DFT results

- TaNbS$_{5}$ (space group Pmn2$_{1}$, #31): HSE06@PBE computed band gap 1.97 eV
- MgZnO$_{2}$ (space group Cm, #8), +0.75% uniaxial strain along [100]: GGA-PBE computed band gap 1.88 eV [experiment: Mg0.5Zn0.5O (alloy): band gap = 4.5 eV (film)]